First-principles data

| formula | symmetry | system | method | result |
|---|---|---|---|---|
| MoRhP | Pnma | (010) surface, 3.9 Å film | r²SCAN | mean NN distance 2.341 Å; film thickness (nucleus to nucleus) 2.621 Å; minimum nearest-neighbour distance 2.302 Å |
| Ti5Nb | Amm2 | (010) surface, 4.9 Å film | r²SCAN | mean NN distance 2.678 Å; film thickness (nucleus to nucleus) 3.071 Å; minimum nearest-neighbour distance 2.613 Å |
| Mg3PdAl3Ge2(10-10) | P-62m | 11.7 Å film | r²SCAN | mean NN distance 2.613 Å; film thickness (nucleus to nucleus) 10.26 Å; minimum nearest-neighbour distance 2.518 Å |
| Zr2Ge(100) | I4/mmm | 5.8 Å film | r²SCAN | mean NN distance 2.810 Å; film thickness (nucleus to nucleus) 4.613 Å; minimum nearest-neighbour distance 2.714 Å |
| Pd2AgCu3 | - | (101) film, about 8 Å thick ({310} on the underlying cubic axes), with Au for the outermost Cu | PBEsol | mean NN distance 2.565 Å; separation of the outermost nuclei along the surface normal 7.946 Å; substituent–host nearest-neighbor distance in the film 2.686 Å |
| BaScAs(101) | P4/nmm | 4.0 Å film | r²SCAN | mean NN distance 2.847 Å; film thickness (nucleus to nucleus) 2.461 Å; minimum nearest-neighbour distance 2.650 Å |
| Mo3Pt2N(001) | P4132 | 8.5 Å film | r²SCAN | mean NN distance 2.230 Å; film thickness (nucleus to nucleus) 7.654 Å; minimum nearest-neighbour distance 1.932 Å |
| Ti4Nb4Ir(100) | I4/mmm | 9.6 Å film | r²SCAN | mean NN distance 2.692 Å; film thickness (nucleus to nucleus) 7.918 Å; minimum nearest-neighbour distance 2.600 Å |
| MgCdSeTe | R3m | (11-20) surface, 8.8 Å film | HSE06 | mean NN distance 2.618 Å; film thickness (nucleus to nucleus) 7.521 Å; minimum nearest-neighbour distance 2.523 Å |
| RbBaBr3(100) | Pmmn | 7.3 Å film | HSE06 | mean NN distance 3.201 Å; film thickness (nucleus to nucleus) 6.547 Å; minimum nearest-neighbour distance 3.123 Å |
| TiV3 | Cmcm | (001) surface, 6.3 Å film | r²SCAN | mean NN distance 2.480 Å; film thickness (nucleus to nucleus) 4.152 Å; minimum nearest-neighbour distance 2.413 Å |
| Au2ZnAl2(100) | Pmmn | 10.7 Å film | r²SCAN | mean NN distance 2.575 Å; film thickness (nucleus to nucleus) 9.038 Å; minimum nearest-neighbour distance 2.531 Å |
| CaNi4Ge6(100) | I-42m | 9.4 Å film | r²SCAN | mean NN distance 2.374 Å; film thickness (nucleus to nucleus) 8.654 Å; minimum nearest-neighbour distance 2.277 Å |
| MgPdF6 | R-3 | (10-10) surface, 5.8 Å film | r²SCAN | mean NN distance 1.897 Å; film thickness (nucleus to nucleus) 6.759 Å; minimum nearest-neighbour distance 1.848 Å |
| MgZnSSe(11-20) | R3m | 8.0 Å film | r²SCAN | mean NN distance 2.345 Å; film thickness (nucleus to nucleus) 6.375 Å; minimum nearest-neighbour distance 2.245 Å |
| Ag3SeF2 | Immm | (010) surface, 10.3 Å film | r²SCAN | mean NN distance 2.420 Å; film thickness (nucleus to nucleus) 8.595 Å; minimum nearest-neighbour distance 2.280 Å |